First-principles data

| crystal | space group | system | functional | WF [eV] |
|---|---|---|---|---|
| WMoN2 | P3m1 | (11-20) surface, 8.7 Å thick | r²SCAN | 4.1 |
| BiSb3Te6 | - | neutral antimony antisite on the tellurium site (site 3 of 6) in a sheet, simulation box of 20 atoms | BLYP | 4.6 |
| Li3Al2 | R-3m | (10-11) surface, 11.1 Å film | optB88-vdW | 3.5 |
| NiAs-type IrSn | - | (11-20) surface, 4.0 Å thick | PBE | 4.6 |